[HSE06 hybrid DFT] CsCl-type IrAl, Mo-on-Al substitution, 1 of 16 replaced: substitution energy E_sub = 3.86 eV
[MACE-MPA-0 (machine-learned potential)] stannite-type Cu₂ZnSiTe₄, Co-on-Zn substitution, 1 of 4 replaced: substitution energy E_sub = 1.33 eV
[r2SCAN meta-GGA] WAlO₄ (C2/m), Rh-on-Al substitution, 1 of 6 replaced: substitution energy E_sub = 6.04 eV
[DFT (PBEsol)] thortveitite-type In₂Si₂O₇, Au-on-In substitution, 1 of 6 replaced (remark: doubtful: two programs disagree under PBEsol): substitution energy E_sub = 5.59 eV
[r2SCAN meta-GGA] SrAsH (P2₁/m), Se-on-As substitution, 1 of 16 replaced (remark: doubtful): substitution energy E_sub = -0.10 eV
[r²SCAN+SOC] PdAuO₂ (P6₃/mmc), Cu-on-Au substitution, 1 of 8 replaced: substitution energy E_sub = -0.55 eV
[MACE-MPA-0 (machine-learned potential)] Ti₁₀Ge₇ (P-31m), Mn-on-Ti substitution (site 2 of 3), 1 of 20 replaced: substitution energy E_sub = 1.28 eV
[PET-MAD-S 1.6 (machine-learned potential)] Y8BTe4S3 (R-3m), C substituting for S, 1 in 6: substitution energy E_sub = 3.09 eV
[DFT (PBEsol)] NbAu₂ (P6/mmm), Pb-on-Nb substitution, 1 of 9 replaced (remark: doubtful): substitution energy E_sub = 1.93 eV
[r²SCAN-L] Ru2IrCuAl2 (P4/mmm), Mo substituting for Ru, 1 in 8 (remark: doubtful: it includes the strain energy of another functional's geometry): substitution energy E_sub = 0.39 eV
[DFT (PBEsol)] Ag₂BiO₃ (Pnn2), Br-on-O substitution (site 1 of 3), 1 of 12 replaced: substitution energy E_sub = 0.38 eV
[HSE06 hybrid DFT] CaPdAu (C2/m), Cu substituting for Au, 1 in 12: substitution energy E_sub = 0.56 eV
[vdW-DF2] TaNb₅C₃ (R3), Mo-on-Ta substitution, 1 of 4 replaced: substitution energy E_sub = 0.75 eV
[DFT (PBEsol)] Ni₃GeS₄ (I-42m), Sb-on-Ni substitution (site 1 of 2), 1 of 12 replaced: substitution energy E_sub = 1.93 eV
[DFT (PBEsol)] VIr₃ (Pm-3m), Ti-on-vanadium substitution, 1 of 8 replaced: substitution energy E_sub = -1.09 eV
[rVV10] HfTaSe₃Te (P3m1), Sb-on-Te substitution, 1 of 4 replaced (remark: doubtful): substitution energy E_sub = 0.78 eV
[r²SCAN-L] Ti3ZnAl2 (P4/mmm), Pb substituting for Al, 1 in 18 (remark: doubtful: it includes the strain energy of another functional's geometry): substitution energy E_sub = 1.44 eV
[DFT-LDA] Mn3Al10 (P63/mmc), Si substituting for Al (13-fold site), 1 in 20 (remark: doubtful: it includes the strain energy of another functional's geometry): substitution energy E_sub = 0.36 eV
[DFT (PBEsol)] Ti₂InN MAX phase, Sn-on-In substitution, 1 of 8 replaced: substitution energy E_sub = -0.10 eV
[HSE06+D3(BJ)] I (C2), substitutional Cl dopant (site 3 of 4), 1 of 24 replaced (remark: doubtful: it includes the strain energy of another functional's geometry): substitution energy E_sub = 0.13 eV
[r²SCAN+SOC] Ba3Mg4Zn4 (I-42m), La substituting for Ba, 1 in 9 (remark: doubtful: it includes the strain energy of another functional's geometry): substitution energy E_sub = -0.07 eV
[r2SCAN meta-GGA] Ge₇C (Pmm2), Al-on-Ge substitution (site 1 of 5), 1 of 56 replaced: substitution energy E_sub = 0.17 eV
[HSE06 hybrid DFT] Ba₂CuZnO₄ (P4/mmm), B-on-Zn substitution, 1 of 4 replaced: substitution energy E_sub = -2.68 eV
[r2SCAN meta-GGA] WCoPt2 (I4/mmm), Hf substituting for W, 1 in 9 (remark: doubtful): substitution energy E_sub = -3.08 eV
[r²SCAN+D4] Ag3SO4F (P-43m), Cd substituting for Ag, 1 in 12 (remark: doubtful): substitution energy E_sub = -0.91 eV
[PET-OMat-S (machine-learned potential)] TiPdSi (Pnma), Ga-on-Si substitution, 1 of 16 replaced: substitution energy E_sub = 0.74 eV
[DFT (PBEsol)] TiSi2-type RuAl₂, Ag-on-Ru substitution, 1 of 8 replaced: substitution energy E_sub = 3.03 eV
[PET-OMAD-S (machine-learned potential)] BaPdGa6 (P4/mmm), Li substituting for Pd, 1 in 4: substitution energy E_sub = 1.33 eV
[optB88-vdW] Sc₅Te₃ (P-31m), In-on-Sc substitution (5-fold site), 1 of 30 replaced (remark: doubtful: it includes the strain energy of another functional's geometry): substitution energy E_sub = 0.64 eV
[r²SCAN+SOC] SrY₂Sn₉ (P4/mmm), Hf-on-Y substitution, 1 of 4 replaced: substitution energy E_sub = 2.05 eV
[SG4] Ti₆PtAu (Pm-3), Pd-on-Au substitution, 1 of 4 replaced (remark: doubtful: it includes the strain energy of another functional's geometry): substitution energy E_sub = 0.14 eV
[DFT (PBEsol)] GaBP₂ (Pmc2₁), Hg-on-Ga substitution, 1 of 8 replaced: substitution energy E_sub = 1.51 eV